Simulation summary

HSE06 ΔSCF on r2SCAN+rVV10 geometries predicts that a surface Ga atom (bonded to 3 N, and to Cl of the adsorbate; 0.1 Å above the adsorbate-free surface's top heavy atom) beside reacted BCl3 (split into BCl2 (on N) and Cl (on Ga)) on bare GaN(10-10) surface (at a coverage of 1.01/nm²) (remark: its lab check passed, but had no case like this; its calibration, in a metal, may not carry over; other products may be lower) has a core-level Ga 2p3/2 binding energy (from the vacuum level of the adsorbate-free surface, calibrated to one measured line) of 1121.52 eV.
RPBE//rev-vdW-DF2 gives hydrogen loss from adsorbed H2O (H2O* → OH* + H*) on the Mo/Si-terminated (110) slab of tetragonal MoSi2 an activation barrier from the adsorbed reactant of 1.04 eV and an energy of the transition state relative to the gas-phase reactant of 0.74 eV.
a collision-limit estimate on ωB97M(2)//PBE0-D3(BJ) predicts that the gas-phase reaction Cu(hfac)2(OMe2) → Cu(hfac)2 + Me2O (hfac: hexafluoroacetylacetonato) (remark: not checked against measurements) has a log10 of an upper bound on the high-pressure rate constant in s⁻¹ (200 °C) of 11.5 and a log10 of an upper bound on the high-pressure rate constant in s⁻¹ (300 °C) of 12.7.
HISS predicts that the molecular O2 interstitial defect in amorphous InZnO (In/Zn = 1/3) (site bordering a void, geometry at charge 0: spin-triplet O2, one O without metal bonds, the other with d(O–Zn) = 2.27 Å) (remark: a learned potential made the glass; not checked against measurements, and a related check on crystals missed; one site in one model) has a transition level below conduction band (0/-1) of 1.42 eV.
r2SCAN on HSE06 geometries gives the Hf self-interstitial (Hf_i) in baddeleyite-type HfO2 (charge +3, spin 1/2, about C1 symmetry, nucleus: O with 3 Hf at 2.00 to 2.08 Å, 3.98 Å from the atom with the most spin) a quadrupole coupling eQVzz/h of ¹⁷O of -1.12 MHz and a net spin on the atom (in its Voronoi cell) of 0.019 electrons.
r2SCAN+rVV10 predicts that the reaction [CH3O3S]* + HfCl4 → Cl* + [CH3O3S]HfCl3 at a full inhibitor layer of methanesulfonic acid (bound by MeSO3H + NH2* → CH3SO3* + NH3; 3.4 per nm²), less one molecule per cell, on amorphous Si3N4 with surface densities of 4.3 NH2 and 4.3 NH per nm² (in-plane cell area 1.16 nm²) (remark: not checked against measurements; its edge-sharing tetrahedra may be unusually reactive; one patch of a glass that a learned potential made; the slab has a lower form) has a transition-state energy (relative to the separated reactants) of 0.82 eV, an activation barrier (from the adsorbed state) of 2.01 eV, a reaction energy (from the separated reactants to the adsorbed products) of 0.38 eV and a reaction energy (from the separated reactants to the separated products) of 0.46 eV.
rev-vdW-DF2 with HSE06 band edges predicts that a Sn-for-In substitution (Sn_In) in ZB InP (μi = μi(pure element) for every species) (remark: not checked against measurements) has a formation energy with Fermi level in mid gap of 0.34 eV and a most stable charge with Fermi level in mid gap of 1 e.
RPBE//rev-vdW-DF2 gives the surface reaction MoCl4* + H* ⟶ MoCl3* + HCl* on the Mo(110) slab (remark: this method puts whole depositions too far uphill) a reaction energy (each species adsorbed separately) of 2.29 eV.
B2GP-PLYP-D3(BJ)//ωB97X-D3(BJ) predicts that the gas-phase dissociative ionization e⁻ + ScMe2(OH) → ScMe2 + OH⁺ + 2 e⁻ (remark: not checked against measurements) has a thermochemical threshold energy at 0 K of 18.51 eV.
HSE06 on r2SCAN+rVV10 geometries predicts that polar orthorhombic (Pca21) ZrO2 with Sc on 6.25% of the cation sites and compensating vacancies on 1.56% of the O sites ((111) film at +1% biaxial strain, one quasi-random Zr30Sc2O63 cell, uniform polarization reversal through the tetragonal structure) has a theoretical band gap (at the transition state) of 5.33 eV.
HSE06 gives ZrO2 (polar orthorhombic, No. 29) doped with Lu and Nb on 6.25% and 6.25% of the cation sites respectively (at zero stress, single quasirandom Zr28Lu2Nb2O64 supercell without domain walls, tensor axes: 1 long axis, 3 along P (P = 0 in fluorite)) (remark: not checked against measurements) an elastic constant C44 of 87 GPa, an elastic constant C55 of 79 GPa and an elastic constant C66 of 117 GPa.
HSE06 ΔSCF on r2SCAN geometries gives a Sn-for-La substitution (Sn_La) in hexagonal La2O3 (charge +1, on the O site with 4 La at 2.37 to 2.45 Å, atom: O with 1 Sn at 2.19 Å and 4 La at 2.61 to 2.86 Å, 2.2 Å from the defect) (remark: such values missed their lab check) a core-level O 1s binding-energy shift (relative to the same site in the perfect crystal) of 0.54 eV and a core-level O 1s binding-energy shift (relative to the mean over O's sites in the perfect crystal) of 0.28 eV.
RPBE//rev-vdW-DF2 predicts that the surface reaction CH4* → CH3* + H* on the Si-terminated IrSi(011) surface (axes b < a < c) (remark: not checked against measurements) has a reaction energy (each species adsorbed separately) of -0.25 eV.
transition-state theory on rev-vdW-DF2//r2SCAN+rVV10 gives the reaction [C2H5O]* + Hf(NMe2)4 → NMe2* + [C2H5O]Hf(NMe2)3 (Hf(NMe2)4 = tetrakis(dimethylamido)hafnium) at a full inhibitor layer of ethanol (bound by EtOH + OH* → C2H5O* + H2O; 5.4 per nm²) on amorphous Al2O3 surface with an OH density of 7.2 nm⁻² (1.11 nm² slab cell, gas phase at 10 Pa) (remark: not checked against measurements; from a constrained structure, not a true saddle; in the adsorbed product the ligand only bridges to the surface; one patch of a glass that a learned potential made; the products lie above the transition state; the slab has a lower form; with estimated vibrations) a log10 of the reverse rate constant in s⁻¹ (250 °C) of 10.2.
transition-state theory on rev-vdW-DF2//r2SCAN+rVV10 gives the reaction Hf(OiPr)4 → C12H27HfO4* + H* (by C-H scission; Hf(OiPr)4 = tetraisopropoxohafnium) at a full inhibitor layer of butanethiol (bound by BuSH → C4H9* + S* + ½ H2; 2.7 per nm²) on clean (110) surface of tungsten (1.48 nm² slab cell, gas phase at 10 Pa) (remark: not checked against measurements; an unconfirmed saddle; with estimated vibrations) a log10 of the reverse rate constant in s⁻¹ (250 °C) of 1.8 and a log10 of the reaction probability per collision (250 °C) of -14.5.
ωB97M-V//r2SCAN+rVV10 gives the SiF4/monoclinic ZrO2(-111) adsorption system, bare surface (adsorbed without dissociation, 0.75/nm²) (remark: not checked against measurements; at best metastable, as a reacted form is lower in r2SCAN+rVV10) an adsorption energy (negative if bound) of -2.09 eV.
LAK on r2SCAN geometries gives a Ga atom (neighbours O at 1.89, 1.95, 1.95, 1.95 and 2.01 Å; nearest metal Ga at 3.10 Å; 2.7 Å from the defect) at interstitial H (charge 0; as H on metal; nearest metals Zn at 1.8 Å, Ga at 2.6 Å, Ga at 2.7 Å, Ga at 2.8 Å and Ga at 2.9 Å) in amorphous Ga-Zn mixed oxide with a molar Ga-to-Zn ratio of 1:1 (remark: a learned potential made the glass; the isotropic part lacks core polarization; this form is never the stable one in HSE06) an isotropic ⁶⁹Ga hyperfine coupling of -17.5 MHz, a principal ⁶⁹Ga hyperfine value (smallest in size) of -16.9 MHz, a principal ⁶⁹Ga hyperfine value (middle in size) of -17.5 MHz and a principal ⁶⁹Ga hyperfine value (largest in size) of -18.1 MHz.
LDA gives wurtzite Al0.75Sc0.25N alloyed with Ga at 50% of the cation sites (fully relaxed, one Ga24Sc12Al12N48 SQS, uniform switching through the layered hexagonal (P6_3/mmc) structure) (remark: not checked against measurements) a switching barrier of 208.4 meV per formula unit and an energy of the reversed state relative to the start, with the dopants left in place of 3.1 meV per formula unit.
r2SCAN+rVV10 predicts that the reaction H* + H* → H2(g) (recombinative desorption) at two bonded surface atoms (Al-H and N-H) on otherwise uncovered (10-10) surface of AlN (in-plane supercell area 1.23 nm²) (remark: not checked against measurements) has a reaction energy (to the separated products) of 1.71 eV, a reaction energy (to the adsorbed products, before desorption) of 1.43 eV and a desorption energy of the gaseous product of 0.28 eV.
LC-ωPBE-D3(BJ)/SMD//B3LYP-D4 predicts that the aqueous Y(OH)2(H2O)-OY(OH)2(H2O) + OH⁻ reaction (Y–O cleavage, Y2O3 cluster model) (explicit solvation by 3 extra waters, 1 molar etchant, hydrolytic mechanism) (remark: this method missed its lab check; the change with temperature is unreliable; the metal has fewer neighbors than in many solids, so may react far more easily than its film; the metal may hold too few waters; ωB97M-V's barriers on metals are below measured ones; forms with a further bridge, which can be much lower, were left out) has a log10 of the Eyring rate per bond in s⁻¹ (80 °C, 1 mol/L of etchant) of 8.1.
HISS predicts that interstitial oxygen in amorphous indium gallium zinc oxide (In:Ga:Zn = 2:1:2) (at a site where it rests at charge 0 as a peroxide ion, with O bonded to Ga at 1.98 Å, In at 2.24 Å, and O bonded to Zn at 1.95 Å, Zn at 1.99 Å, Fermi level at the conduction band minimum, against ½O2) (remark: a learned potential made the glass; not checked against measurements, and a related check on crystals missed; a single hole may be bound too weakly; one site in one model; a lower form of another sort isn't counted) has a formation energy (charge -1) of 0.16 eV.
r2SCAN predicts that diffusion of the Al self-interstitial along the Σ5 (210)[001] symmetric tilt grain boundary in CsCl-type NiAl (remark: not checked against measurements) has a migration barrier (along [001]) of 0.92 eV.
RPBE gives Sc at the Σ5 [001] symmetric tilt grain boundary with (210) boundary plane in fcc Cu (solute coverage of 1.17 nm⁻²) (remark: the same calculation in r2SCAN missed its lab check) a segregation energy from its most stable site in bulk Cu (negative if bound) (most stable site) of -0.74 eV.
r2SCAN gives cleavage on the (100) plane of Rh [Fm-3m] (cut between atomic planes 1.90 Å apart) a density of broken bonds of 55.4 per nm² and a longitudinal elastic stiffness along the plane's normal of 450 GPa.